| crystal | symmetry | case | method | remark | result | expt. |
|---|---|---|---|---|---|---|
| NbWS3Te | Pmm2 | - | PBE+D3(BJ) | - | longest distance from Te to its first shell of neighbours 2.746 Å | - |
| CsCl-type cesium bromide | Pm-3m | - | MACE-MPA-0+D3(BJ) (machine-learned potential) | - | formation energy -2.04 eV/atom | formation enthalpy = -2.05 eV/atom (298 K) |
| WSSe | P3m1 | - | DFT-PBEsol | doubtful: it includes the strain energy of another functional's geometry | energy relative to the P-6m2 order with 30% unlike pairs -3.425 meV/atom | - |
| MoCrNi2 | P4/mmm | - | DFT-PBE | doubtful | lattice constant a 2.551 Å; lattice constant c 7.507 Å; density 9.020 g/cm³; mean distance to the nearest neighbour 2.519 Å; shortest distance from Mo to its first shell of neighbours 2.551 Å; longest distance from Mo to its first shell of neighbours 2.701 Å | - |
| barium hafnium sulfide | P3m1 | - | DFT-PBEsol | - | density 5.601 g/cm³; mean distance to the nearest neighbour 2.646 Å; lattice constant a 4.441 Å; lattice constant c 7.152 Å; mean distance from the Ba site to its 8 nearest neighbours 3.208 Å | - |
| PbZnTe2 | P63mc | - | rVV10 | - | elastic constant C13 18.16 GPa; elastic constant C33 59.11 GPa; elastic constant C44 8.02 GPa; Poisson's ratio (Hill average) 0.336 | - |
| ordered Cs1.5Rb1.5OBr | Fmmm | (001)-plane biaxial strain: -1.5% | PBE+D3 | - | calculated smallest direct gap 0.325 eV | - |
| GdSc3O6 | Cm | - | DFT-PBE | - | volume 14.4 Å³/atom | - |